Simulation summary

At the PET-OMat-S (machine-learned potential) level, ordered Sn1.5Si1.5P4 in P-6, #174 shows an incompressibility of 49 GPa. According to PBE, ordered Ge0.7Si0.3 in R3m, #160 has an incompressibility of 69 GPa. According to PBEsol, MgAl in P4/mmm has an incompressibility of 58 GPa. At the MACE-MPA-0 (machine-learned potential) level, ordered CdIn1.5Ga0.5O4 in R-3m, #166 shows an incompressibility of 131 GPa.